First-principles data

Calculations on Cd4ZnSe2S3 (P1) with B1WC (remark: doubtful: it includes the strain energy of another functional's geometry) yield an energy of mixing from Cd4ZnS5 and Cd4ZnSe5 in the I-4 structure of 3.281 meV/atom.